DFT results

* amorphous oxide of Ga and Zn in the atomic ratio 1:1, O atom (of those within 4 Å) whose 1s level changes most at an O vacancy (charge 0): r²SCAN with a full core hole (remark: such values missed their lab check; a learned potential made the glass; some sites include a lasting rearrangement of the glass) onset of the O K-edge absorption (where the cross-section reaches 0.25 Mb, with 1 eV broadening, calibrated to ZnO's measured peak, mean over the 4 sites where it's bonded to 3 Ga) 532.73 eV, onset of the O K-edge absorption (where the cross-section reaches 0.25 Mb, with 1 eV broadening, calibrated to ZnO's measured peak, mean over the 6 sites where it's bonded to 1 Ga and 2 Zn) 531.87 eV, onset of the O K-edge absorption (where the cross-section reaches 0.25 Mb, with 1 eV broadening, calibrated to ZnO's measured peak, mean over the 5 sites where it's bonded to 1 Ga and 3 Zn) 532.20 eV, centroid of the O K-edge absorption (over 528 to 548 eV, with 1 eV broadening, calibrated to ZnO's measured peak, mean over 32 sites) 538.72 eV, centroid of the O K-edge absorption (over 528 to 548 eV, with 1 eV broadening, calibrated to ZnO's measured peak, lowest of 32 sites) 538.35 eV, centroid of the O K-edge absorption (over 528 to 548 eV, with 1 eV broadening, calibrated to ZnO's measured peak, highest of 32 sites) 539.08 eV
* amorphous Ga2O3, O atom (neighbours Ga at 1.81 Å (which has 4 O), Ga at 1.94 Å (6 O), Ga at 2.00 Å (6 O)), defect-free, quenched sample 5, 1 eV broadening, energy scale calibrated to ZnO's measured peak: r²SCAN with a full core hole (remark: such values missed their lab check; a learned potential made the glass) onset of the O K-edge absorption (where the cross-section reaches 0.25 Mb) 532.26 eV, centroid of the O K-edge absorption (over 528 to 548 eV) 538.82 eV, peak energy of the O K-edge absorption (1st of 3 peaks) 534.4 eV, peak energy of the O K-edge absorption (2nd of 3 peaks) 539.3 eV, peak energy of the O K-edge absorption (3rd of 3 peaks) 543.9 eV